First-principles data

According to rev-vdW-DF2 on r2SCAN+rVV10 geometries, the reaction Si-O + HCl → Si-Cl + H-O of one molecule with one Si-O bond in low-density amorphous SiO2 network (one bond chosen as representative, 1.62 Å long, coordination 4 O at the attacked Si and 2 Si at the leaving O, angle at that O 129°) (remark: the same calculation in r2SCAN+rVV10 missed its lab check on reaction energies; the glass is a bond-switching model) has a reaction energy (from the free gas and the empty glass, negative if favourable) of 0.95 eV.